Calculations on MnCl₃ [#70] with DFT-r2SCAN yield a magnetic moment of 0.0 μB/atom.
With PBE0, we obtain for BaPb3F8 [Pm] a calculated least direct gap of 6.62 eV, a density of 7.40 g/cm³ and an energy above competing phases of 23 meV/atom.